First-principles data

FeV3(PO4)6 (space group R3, #146) was studied in r2SCAN+U and HSE06, where its stiffness matrix element C11 equals 135 GPa, its stiffness matrix element C12 equals 11.9 GPa, its stiffness matrix element C13 equals 45.0 GPa, its stiffness matrix element C33 equals 89.4 GPa, its stiffness matrix element C44 equals 43.0 GPa and its stiffness matrix element C14 equals -6.0 GPa.
Within r2SCAN+U, CoInTeO6 (space group P312) is found to have a stiffness matrix element C11 of 357 GPa, a stiffness matrix element C12 of 140 GPa, a stiffness matrix element C13 of 120 GPa, a stiffness matrix element C33 of 235 GPa, a stiffness matrix element C44 of 85.6 GPa and a stiffness matrix element C15 of 2.6 GPa.
ScNbIr2Sb2 (space group Pmn21, #31) was studied in r²SCAN, where its stiffness matrix element C44 equals 78.8 GPa, its stiffness matrix element C55 equals 77.5 GPa and its stiffness matrix element C66 equals 66.5 GPa.
YAl2N3 (space group Cmc21, #36) was studied in r²SCAN, where its stiffness matrix element C44 equals 104 GPa, its stiffness matrix element C55 equals 86.1 GPa and its stiffness matrix element C66 equals 65.4 GPa.
Within r2SCAN+rVV10 and r2SCAN, Ag2InGaTe2Se2 (space group C2, #5) is found to have a stiffness matrix element C44 of 19.2 GPa, a stiffness matrix element C55 of 9.8 GPa, a stiffness matrix element C66 of 17.7 GPa, a stiffness matrix element C15 of 1.5 GPa, a stiffness matrix element C25 of 1.3 GPa and a stiffness matrix element C35 of 1.3 GPa.
Ta2RuPtSn2 (space group I-42d, #122) was studied in r²SCAN, where its stiffness matrix element C11 equals 274 GPa, its stiffness matrix element C12 equals 138 GPa, its stiffness matrix element C13 equals 138 GPa, its stiffness matrix element C33 equals 275 GPa, its stiffness matrix element C44 equals 81.6 GPa and its stiffness matrix element C66 equals 80.4 GPa.
Y2AgAuO4 (space group P-6m2, #187) was studied in r²SCAN, where its stiffness matrix element C11 equals 179 GPa, its stiffness matrix element C12 equals 64.9 GPa, its stiffness matrix element C13 equals 87.9 GPa, its stiffness matrix element C33 equals 276 GPa and its stiffness matrix element C44 equals 8.5 GPa.
V2OF7 (space group Cm) was studied in r2SCAN+U+rVV10 and HSE06, where its stiffness matrix element C11 equals 15.8 GPa, its stiffness matrix element C12 equals 5.7 GPa, its stiffness matrix element C13 equals 5.2 GPa, its stiffness matrix element C22 equals 33.1 GPa, its stiffness matrix element C23 equals 4.7 GPa and its stiffness matrix element C33 equals 11.7 GPa.
NaDyNiWO6 (space group P21, #4) was studied in r2SCAN+U and HSE06, where its stiffness matrix element C11 equals 243 GPa, its stiffness matrix element C12 equals 115 GPa, its stiffness matrix element C13 equals 99.1 GPa, its stiffness matrix element C22 equals 249 GPa, its stiffness matrix element C23 equals 104 GPa and its stiffness matrix element C33 equals 243 GPa.
Within r2SCAN+rVV10 and r2SCAN, AgP3Se6 (space group C2) is found to have a stiffness matrix element C44 of 8.2 GPa, a stiffness matrix element C55 of 5.3 GPa, a stiffness matrix element C66 of 15.1 GPa, a stiffness matrix element C15 of 1.4 GPa, a stiffness matrix element C25 of -2.6 GPa and a stiffness matrix element C35 of -0.2 GPa.
Li2SO4·H2O (space group P21) was studied in r²SCAN, where its stiffness matrix element C11 equals 57.8 GPa, its stiffness matrix element C12 equals 13.4 GPa, its stiffness matrix element C13 equals 22.1 GPa, its stiffness matrix element C22 equals 55.9 GPa, its stiffness matrix element C23 equals 17.8 GPa and its stiffness matrix element C33 equals 57.8 GPa.
BaCa(BO3)F (BCBF) (space group Cm, #8) was studied in r²SCAN, where its stiffness matrix element C46 equals 1.2 GPa.
InGeF7 (space group P21, #4) was studied in r²SCAN, where its stiffness matrix element C44 equals 48.6 GPa, its stiffness matrix element C55 equals 15.7 GPa, its stiffness matrix element C66 equals 87.7 GPa, its stiffness matrix element C15 equals 4.9 GPa, its stiffness matrix element C25 equals 4.2 GPa and its stiffness matrix element C35 equals 16.6 GPa.
Within r²SCAN, Ag2B2Se3S (space group C2, #5) is found to have a stiffness matrix element C46 of -11.8 GPa.
Sb2O(SO4)2 (space group P41212, #92) was studied in r²SCAN, where its stiffness matrix element C11 equals 65.1 GPa, its stiffness matrix element C12 equals 13.6 GPa, its stiffness matrix element C13 equals 5.3 GPa, its stiffness matrix element C33 equals 22.6 GPa, its stiffness matrix element C44 equals 15.5 GPa and its stiffness matrix element C66 equals 14.6 GPa.
Zr2FePtSb2 (space group I-42d) was studied in r²SCAN, where its stiffness matrix element C11 equals 249 GPa, its stiffness matrix element C12 equals 99.0 GPa, its stiffness matrix element C13 equals 91.8 GPa, its stiffness matrix element C33 equals 255 GPa, its stiffness matrix element C44 equals 70.3 GPa and its stiffness matrix element C66 equals 65.7 GPa.
In3MoO7 (space group P21, #4) was studied in r2SCAN+U and HSE06, where its stiffness matrix element C11 equals 302 GPa, its stiffness matrix element C12 equals 145 GPa, its stiffness matrix element C13 equals 117 GPa, its stiffness matrix element C22 equals 250 GPa, its stiffness matrix element C23 equals 88.1 GPa and its stiffness matrix element C33 equals 224 GPa.
Within r²SCAN, CdBeS2 (space group Pmc21, #26) is found to have a stiffness matrix element C44 of 31.3 GPa, a stiffness matrix element C55 of 26.8 GPa and a stiffness matrix element C66 of 24.4 GPa.
Li2In2GeS6 (space group Cc) was studied in r²SCAN, where its stiffness matrix element C46 equals -1.7 GPa.
Within r²SCAN, BeAl2SiN4 (space group I-42m, #121) is found to have a stiffness matrix element C11 of 333 GPa, a stiffness matrix element C12 of 155 GPa, a stiffness matrix element C13 of 161 GPa, a stiffness matrix element C33 of 359 GPa, a stiffness matrix element C44 of 210 GPa and a stiffness matrix element C66 of 203 GPa.
Within r2SCAN+rVV10 and r2SCAN, Ag2In2Se3S (space group C2, #5) is found to have a stiffness matrix element C44 of 19.7 GPa, a stiffness matrix element C55 of 10.9 GPa, a stiffness matrix element C66 of 21.2 GPa, a stiffness matrix element C15 of -9.4 GPa, a stiffness matrix element C25 of -1.1 GPa and a stiffness matrix element C35 of 0.9 GPa.
Within r2SCAN+rVV10 and r2SCAN, Cu2InGaTe2Se2 (space group C2, #5) is found to have a stiffness matrix element C11 of 100 GPa, a stiffness matrix element C12 of 50.2 GPa, a stiffness matrix element C13 of 30.5 GPa, a stiffness matrix element C22 of 80.8 GPa, a stiffness matrix element C23 of 50.2 GPa and a stiffness matrix element C33 of 103 GPa.
Within r²SCAN, GeRuS (space group Pmn21) is found to have a stiffness matrix element C11 of 263 GPa, a stiffness matrix element C12 of 96.6 GPa, a stiffness matrix element C13 of 39.5 GPa, a stiffness matrix element C22 of 306 GPa, a stiffness matrix element C23 of 98.1 GPa and a stiffness matrix element C33 of 347 GPa.
CeZrF7 (space group P21) was studied in r2SCAN+U and HSE06, where its stiffness matrix element C46 equals 2.5 GPa.
Within r²SCAN, IrPSe (space group Pca21, #29) is found to have a stiffness matrix element C11 of 407 GPa, a stiffness matrix element C12 of 75.8 GPa, a stiffness matrix element C13 of 76.1 GPa, a stiffness matrix element C22 of 375 GPa, a stiffness matrix element C23 of 74.3 GPa and a stiffness matrix element C33 of 414 GPa.
MgMn4O8 (space group Pc, #7) was studied in r2SCAN+U and HSE06, where its stiffness matrix element C44 equals 76.4 GPa, its stiffness matrix element C55 equals 77.6 GPa, its stiffness matrix element C66 equals 39.6 GPa, its stiffness matrix element C15 equals -5.7 GPa, its stiffness matrix element C25 equals -0.4 GPa and its stiffness matrix element C35 equals -1.3 GPa.
CdIn2Se4 (cadmium indium selenide) (space group P-42m, #111) was studied in r2SCAN+rVV10 and r2SCAN, where its stiffness matrix element C11 equals 51.7 GPa, its stiffness matrix element C12 equals 36.5 GPa, its stiffness matrix element C13 equals 28.1 GPa, its stiffness matrix element C33 equals 46.6 GPa, its stiffness matrix element C44 equals 22.9 GPa and its stiffness matrix element C66 equals 30.5 GPa.
KTbP4O12 (space group P21, #4) was studied in r²SCAN, where its stiffness matrix element C11 equals 106 GPa, its stiffness matrix element C12 equals 20.5 GPa, its stiffness matrix element C13 equals 38.4 GPa, its stiffness matrix element C22 equals 102 GPa, its stiffness matrix element C23 equals 34.5 GPa and its stiffness matrix element C33 equals 116 GPa.
Within r²SCAN, Y3CuGeS7 (space group P63, #173) is found to have a stiffness matrix element C11 of 130 GPa, a stiffness matrix element C12 of 41.8 GPa, a stiffness matrix element C13 of 54.4 GPa, a stiffness matrix element C33 of 64.1 GPa and a stiffness matrix element C44 of 40.0 GPa.
Zr3O3N2 (space group Cm, #8) was studied in r²SCAN, where its stiffness matrix element C44 equals 108 GPa, its stiffness matrix element C55 equals 81.9 GPa, its stiffness matrix element C66 equals 31.8 GPa, its stiffness matrix element C15 equals 6.3 GPa, its stiffness matrix element C25 equals 2.8 GPa and its stiffness matrix element C35 equals 0.8 GPa.
AsPO5 (space group P212121, #19) was studied in r²SCAN, where its stiffness matrix element C44 equals 98.5 GPa, its stiffness matrix element C55 equals 102 GPa and its stiffness matrix element C66 equals 104 GPa.
Within r²SCAN, BiScIn2O6 (space group R3) is found to have a stiffness matrix element C11 of 264 GPa, a stiffness matrix element C12 of 148 GPa, a stiffness matrix element C13 of 111 GPa, a stiffness matrix element C33 of 188 GPa, a stiffness matrix element C44 of 59.7 GPa and a stiffness matrix element C14 of 3.8 GPa.